DFT results

- BSG (Si₃₀B₈O₇₂, B:Si = 4:15), one NH3 molecule, at rest in the lowest-energy site of one cell, centered 2.08 Å from the nearest atom of the pristine glass, shortest contact N–B 1.64 Å: r2SCAN+rVV10 (remark: the glass is a bond-switching model) harmonic vibrational frequency of the guest's highest mode with the glass atoms frozen 3520 cm-1, rigid-host harmonic frequency ω of guest mode 2 (in descending order of frequency) 3450 cm-1, rigid-host harmonic frequency ω of guest mode 3 (in descending order of frequency) 3330 cm-1, 4th highest harmonic frequency of the guest (host atoms fixed) 1650 cm-1, 5th highest harmonic frequency of the guest (host atoms fixed) 1600 cm-1, 6th highest harmonic frequency of the guest (host atoms fixed) 1370 cm-1
- vitreous GeSe₂, one H2 molecule, at rest in the lowest-energy site of one cell, centered 3.24 Å from the nearest atom of the pristine glass, shortest contact H–Se 3.01 Å: r2SCAN+rVV10 (remark: a learned potential made the glass) harmonic vibrational frequency of the guest's highest mode with the glass atoms frozen 4310 cm-1, rigid-host harmonic frequency ω of guest mode 2 (in descending order of frequency) 270 cm-1, rigid-host harmonic frequency ω of guest mode 3 (in descending order of frequency) 230 cm-1, 4th highest harmonic frequency of the guest (host atoms fixed) 210 cm-1, 5th highest harmonic frequency of the guest (host atoms fixed) 180 cm-1, 6th highest harmonic frequency of the guest (host atoms fixed) 150 cm-1
- vitreous SnO₂, one He atom, at one cell's bottleneck, in a ring of 4 Sn and 4 O atoms, centred 1.56 Å from the nearest atom of the undisturbed glass, closest contacts He to O 1.96 Å and He to O 1.98 Å, at the transition state: r2SCAN+rVV10 (remark: a learned potential made the glass) harmonic vibrational frequency of the guest's highest mode with the glass atoms frozen 900 cm-1, rigid-host harmonic frequency ω of guest mode 2 (in descending order of frequency) 580 cm-1
- vitreous TiSi₂O₆, one Ar atom, at one cell's bottleneck, in a ring of 3 Ti, 3 Si and 6 O atoms, centred 2.11 Å from the nearest atom of the undisturbed glass, closest contact Ar to O 2.64 Å, at the transition state: r2SCAN+rVV10 (remark: a learned potential made the glass) harmonic vibrational frequency of the guest's highest mode with the glass atoms frozen 250 cm-1, rigid-host harmonic frequency ω of guest mode 2 (in descending order of frequency) 210 cm-1
- vitreous Sc₂O₃, one Kr atom, at rest in the lowest-energy site of one cell, centered 2.29 Å from the nearest atom of the pristine glass, shortest contact Kr–Sc 2.64 Å: r2SCAN+rVV10 (remark: a learned potential made the glass; bonds of the glass change) harmonic vibrational frequency of the guest's highest mode with the glass atoms frozen 190 cm-1, rigid-host harmonic frequency ω of guest mode 2 (in descending order of frequency) 150 cm-1, rigid-host harmonic frequency ω of guest mode 3 (in descending order of frequency) 120 cm-1
- vitreous Y₂Si₂O₇, one Ne atom, at rest in the lowest-energy site of one cell, centered 2.56 Å from the nearest atom of the pristine glass, shortest contact Ne–O 2.64 Å: r2SCAN+rVV10 (remark: a learned potential made the glass) harmonic vibrational frequency of the guest's highest mode with the glass atoms frozen 190 cm-1, rigid-host harmonic frequency ω of guest mode 2 (in descending order of frequency) 100 cm-1, rigid-host harmonic frequency ω of guest mode 3 (in descending order of frequency) 80 cm-1
- vitreous GeS₂, one Ne atom, at the transition state in the bottleneck of one simulation cell, centered 2.69 Å from the nearest atom of the unperturbed glass, shortest contact Ne···S 2.78 Å: r2SCAN+rVV10 (remark: a learned potential made the glass; the top is approximate, as no saddle converged) harmonic vibrational frequency of the guest's highest mode with the glass atoms frozen 180 cm-1, rigid-host harmonic frequency ω of guest mode 2 (in descending order of frequency) 130 cm-1
- vitreous As₂Se₃, one CO2 molecule, at rest in the lowest-energy site of one cell, centered 2.96 Å from the nearest atom of the pristine glass, shortest contact O–As 3.15 Å: r2SCAN+rVV10 (remark: a learned potential made the glass) harmonic vibrational frequency of the guest's highest mode with the glass atoms frozen 2380 cm-1, rigid-host harmonic frequency ω of guest mode 2 (in descending order of frequency) 1340 cm-1, rigid-host harmonic frequency ω of guest mode 3 (in descending order of frequency) 620 cm-1, 4th highest harmonic frequency of the guest (host atoms fixed) 590 cm-1, 5th highest harmonic frequency of the guest (host atoms fixed) 130 cm-1, 6th highest harmonic frequency of the guest (host atoms fixed) 110 cm-1
- vitreous GeO₂, one He atom, at one cell's bottleneck, in a ring of 7 Ge and 7 O atoms, centred 1.95 Å from the nearest atom of the undisturbed glass, closest contact He to O 2.32 Å, at the transition state: r2SCAN+rVV10 (remark: a learned potential made the glass) harmonic vibrational frequency of the guest's highest mode with the glass atoms frozen 460 cm-1, rigid-host harmonic frequency ω of guest mode 2 (in descending order of frequency) 390 cm-1
- vitreous Hf₂Si₂O₅N₂, one triplet O2 molecule, at rest in the lowest-energy site of one cell, centered 2.42 Å from the nearest atom of the pristine glass, shortest contact O–Hf 2.28 Å: r2SCAN+rVV10 (remark: a learned potential made the glass; the search can miss sites where the gas takes an electron or reacts; the gas is partly an ion, which semilocal DFT favours; some of the gas's spin passes to the glass) harmonic vibrational frequency of the guest's highest mode with the glass atoms frozen 1200 cm-1, rigid-host harmonic frequency ω of guest mode 2 (in descending order of frequency) 410 cm-1, rigid-host harmonic frequency ω of guest mode 3 (in descending order of frequency) 300 cm-1, 4th highest harmonic frequency of the guest (host atoms fixed) 230 cm-1, 5th highest harmonic frequency of the guest (host atoms fixed) 210 cm-1, 6th highest harmonic frequency of the guest (host atoms fixed) 170 cm-1